- W in Im-3m, free-standing 2.92 nm thick (110) film, 13 atomic layers: PBEsol on rescaled r²SCAN geometries (remark: not checked against measurements) E − E$_{bulk}$ per atom at 0 K 0.242 eV per atom, energy relative to bulk, normalised to the nominal surface area (T = 0 K) 3.58 J/m²
- gaseous (CH3)2CHNNN: ωB97M-V//ωB97X-D3(BJ) (remark: not checked against measurements) ionization energy (adiabatic) 9.30 eV
- polar orthorhombic (Pca21) Hf0.5Zr0.5O2 with Ca on 3.12% of the cation sites and compensating vacancies on 1.56% of the O sites, (111) film at +3% biaxial strain, one quasi-random Zr16Hf15CaO63 cell: r²SCAN+rVV10 (remark: not checked against measurements) a 5.316 Å, b 5.111 Å, unit-cell dimension along the c axis 5.128 Å
- a-SiO$_{2}$ (4.1 OH/nm²), reaction CoCp(CO)2 → Co(C5H5)(CO)* + CO (CoCp(CO)2 = dicarbonyl(cyclopentadienyl)cobalt), lateral cell area 1.45 nm², under 10 Pa of gas: transition-state theory on HSE06-D3(BJ)//r²SCAN+rVV10 (remark: r2SCAN+rVV10 missed its lab check on sticking probabilities; one patch of a glass that a learned potential made; the slab has a lower form; with estimated vibrations) log10(k/s⁻¹) from the adsorbed state at 250 °C -5.7
- reaction AlH2(Cp)* → AlH2* + (Cp)* on Al/Co-terminated CoAl(110): rev-vdW-DF2 (remark: the program warned about an electronic state) d$_{TS}$(Al-C), breaking bond 3.08 Å, TS imaginary mode frequency with a frozen slab (absolute value) 104 1/cm, Bader charge on the adsorbate in the transition state (net) -0.33 e, ZPVE correction to the forward barrier height -0.03 eV
- (CH3)3CNH2 adsorbed on Ni(111): rev-vdW-DF2 shortest N–Ni bond length between adsorbate and surface 2.03 Å, length of the longest C-C bond within the adsorbed species 1.54 Å, intramolecular C–N bond length of the adsorbed species 1.51 Å
- α-GeSe, interstitial N: HSE06 hybrid DFT (remark: a lower state may be missing; this method missed its lab check) transition level (+/-) above E$_{v}$ 0.19 eV, transition level (+/-) below E$_{c}$ 1.16 eV
- Cu(NH$_{3}$)$_{6}$²⁺ (aq), octahedral, one unpaired electron: B3LYP-D4/C-PCM with 12 explicit outer waters mean length of the Cu–ammine bonds 2.218 Å, no. of H-bonds donated to outer H₂O 4, n$_{HB}$ accepted from outer-shell waters 0.00
- bare (100)-oriented Si$_{0.5}$Ge$_{0.5}$ surface reconstructed into a p(2×2) pattern of tilted dimers, reaction PH3 → PH2* + H*, lateral cell area 1.22 nm², under 10 Pa of gas: transition-state theory on rev-vdW-DF2//r²SCAN+rVV10 (remark: this method missed its lab check on sticking probabilities; a lower path may exist; one random arrangement of the alloy) E$_{a}$(from adsorbed state, 250 °C) in the Arrhenius rate law 0.41 eV, log10(k/s⁻¹) from the adsorbed state at 250 °C 8.6, common logarithm of the rate coefficient for the reverse process (per second) at 250 °C 5.1, base-10 logarithm of the per-site forward rate in s⁻¹ at 250 °C, assuming no reverse reaction 4.6
- amorphous-Al$_{2}$O$_{3}$/SnO(001) stack, mean line of the regular O atoms inside the amorphous Al2O3 in a stack: PBEsol on HSE06+D3(BJ) geometries (remark: one small model of the interface) σ of the initial-state O 1s core-level shifts over atoms 0.40 eV
- N on O's site in amorphous In-Ga-Zn oxide (In:Ga:Zn = 3:1:1), at an O site originally bonded to Ga at 1.83 Å, In at 2.07 Å, In at 2.20 Å: r2SCAN meta-GGA (remark: a learned potential made the glass; not checked against measurements, and a related check on crystals missed; one site in one model; in a larger cell the conduction band may take its electrons) reaction energy ΔE for V_O (charge 0) + ½N$_{2}$ → filled site (charge -1) with E$_{F}$ at the conduction band minimum (negative if favourable) 1.38 eV, reaction energy ΔE for V_O (charge +2) + ½N$_{2}$ → filled site (charge -1) with E$_{F}$ at the conduction band minimum (negative if favourable) 1.64 eV
- hexagonal La$_{2}$O$_{3}$ in P$\bar{3}$m1, Sn$_\text{i}$ diffusion, path: the lowest for long-range travel within one plane, charge 0: DFT (PBEsol) (remark: not checked against measurements) lowest principal component of the activation elastic dipole tensor, transition state minus the orientation average of the ground state (positive if the crystal expands) -9.5 eV, middle eigenvalue of ΔP = P$_{saddle}$ − ⟨P$_{ground}$ state⟩, with ⟨ ⟩ the average over orientations (positive for lattice expansion) -3.9 eV, maximum eigenvalue of the elastic dipole difference P$_{saddle}$ − ⟨P$_{gs}$⟩, with ⟨ ⟩ the average over orientations (positive = expansive) 15.3 eV
- baddeleyite-type TiO2 with 5 Zr for Ti in 8 formula units, one special quasirandom structure, stress-free, space group P1: r²SCAN+rVV10 (remark: not checked against measurements; the baddeleyite-type cell's phonons weren't tested) mean bond distance around Zr 2.122 Å, ECoN(Zr) 6.6, mean bond distance around Ti 1.961 Å, ECoN(Ti) 5.2
- gas-phase dissociation SiF4(PMe3) → SiF3(PMe3) + F: ωB97M-V//ωB97X-D3(BJ) (remark: not checked against measurements) bond dissociation energy at 0 K 6.60 eV
- amorphous InGaZnO4 of low density (5.53 g/cm³), O atom (bonded to 1 Ga and 2 Zn; to 1 Ga and 3 Zn without the defect; 3.55 Å from the defect) at interstitial H (charge +1; as a hydroxyl; nearest metals In at 2.5 Å, Zn at 2.6 Å, Zn at 2.8 Å, Ga at 2.9 Å and Zn at 3.2 Å): HSE06 on r²SCAN geometries (remark: such values missed their lab check; a learned potential made the glass; the sign means little, as η is near 1) ¹⁷O quadrupolar coupling constant C_Q 3.30 MHz
- one additional N atom incorporated in an amorphous Ti$_{42}$Si$_{8}$N$_{50}$ matrix, one cell, most stable site, distances to neighboring Ti atoms 2.00, 2.02, 2.05 and 2.12 Å, without ZPE correction: r2SCAN meta-GGA (remark: not checked against measurements; the glass itself settled at a site, which makes this unsure; a most stable site has a host atom moved to another place, and a lower one may have been missed; a learned potential made the glass) solution energy E$_{sol}$ at the lowest-energy site (per atom, referenced to N$_{2}$ gas) -2.30 eV
- single hydrogen atom at an oxygen vacancy site in amorphous In-Ga-Zn oxide, cation ratio In:Ga:Zn = 10:1:1, site average: r²SCAN + transition-state theory (remark: a learned potential made the glass; not checked against measurements; in r2SCAN it would probably ionise first at some sites) log10(k/s⁻¹) for the lowest-barrier M–H → hydroxyl conversion at 100 °C, q = +1 -0.3, log10(k/s⁻¹) for the lowest-barrier M–H → hydroxyl conversion at 250 °C, q = +1 3.5, log10(k/s⁻¹) for the lowest-barrier M–H → hydroxyl conversion at 400 °C, q = +1 5.7
- adsorbate-free Ge(100)-p(2×2), buckled dimers, etch step (*Ge)2(*GeF)GeF → the surface without it + GeF2(g) (GeF2 leaving, with its neighbour's F; once the site has reacted with 1 F2), 1.28 nm² supercell: r²SCAN+rVV10 (remark: this method missed its lab check on barriers; a lower path may exist; for the first to leave a perfect terrace; it's only for a move to another site; the saddle may be that of another motion) overall activation energy with desorption included, taken as the largest climb from any state to a later one 3.29 eV
- OSG network (SiCOH) of composition Si$_{30}$C$_{10}$O$_{55}$H$_{30}$ with a third as many CH3 groups as silicon atoms, reaction Si-CH3 + H2O → Si-OH + CH4 of one molecule with one Si-CH3 bond, at one 1.83 Å bond picked as typical, with the attacked Si bonded to O at 1.61, O at 1.62, O at 1.64 and C at 1.83 Å, and the leaving C to 3 H and 1 Si at angles of 110°, 111° and 112° to the bond: r²SCAN on r²SCAN+rVV10 geometries (remark: not checked against measurements; the glass is a bond-switching model) insertion energy of the intact molecule from the gas phase to a site beside the bond in the empty glass -0.18 eV
- intermediate of the gas-phase ligand exchange InCp + AlH3 → InH + AlH2Cp, singlet state, old and new bonds both present: ωB97X-D3(BJ) scissile In–C bond distance 2.89 Å, Mayer bond order (MBO) of the In–C bond cleaved during the reaction 0.32, scissile Al–H bond distance 1.66 Å, Mayer bond order (MBO) of the Al–H bond cleaved during the reaction 0.69, r(In–H) for the bond made in the reaction 2.16 Å, Mayer bond order (MBO) of the In–H bond created during the reaction 0.27
- vacuum-separated ZrO$_{2}$ (001) slab containing 6 cation planes and constructed from the tetragonal structure (space group P42/nmc), hkl for a 3.6 × 3.6 × 5.2 Å cell, ε$_{biax}$ = +1.5%, bare: r²SCAN+rVV10 (remark: not checked against measurements; it may have no barrier to the lower form; only metastable) ⟨q$_{Bader}$⟩ of cations in cation layer 1 (surface layer = 1, average of both faces) 2.60 e, ⟨q$_{Bader}$⟩ of cations in cation layer 2 (surface layer = 1, average of both faces) 2.67 e, ⟨q$_{Bader}$⟩ of cations in cation layer 3 (surface layer = 1, average of both faces) 2.68 e
- amorphous-phase MgAl$_{2}$O$_{4}$, reaction Al-O + H2O → Al-OH + H-O of one molecule with one Al-O bond, one representative bond, d(Al–O) = 1.78 Å, forming ∠Al–O–Al = 112° and 117°, attacked Al bound to 4 O, leaving O to 3 Al: rev-vdW-DF2 on r²SCAN+rVV10 geometries (remark: not checked against measurements; a learned potential made the glass; other bonds change too; the search is unsure in glasses with a metal) insertion energy of the intact molecule from the gas phase to a site beside the bond in the empty glass 0.26 eV
- gaseous ReO(OMe), name: methoxooxorhenium: ωB97M-V//ωB97X-D3(BJ) (remark: not checked against measurements) vertical IE 8.31 eV, ionization energy (adiabatic) 8.21 eV, vertical EA 1.39 eV, adiabatic electron affinity 1.62 eV, vertical detachment energy of the anion 1.80 eV
- the reaction TiH(N(CH3)2)2Cl* → Ti(N(CH3)2)2Cl* + H* on Al-terminated γ-TiAl(110): RPBE//rev-vdW-DF2 activation barrier relative to the adsorbed reactant 0.29 eV